With PET-OMAD-S (machine-learned potential), we obtain for VCoGe (vanadium cobalt germanide) (P63/mmc) (under biaxial strain of -2.4% in the (0001) plane) a lowest Γ-point phonon frequency excluding acoustic modes (imaginary reported as negative) of 66.76 cm^-1.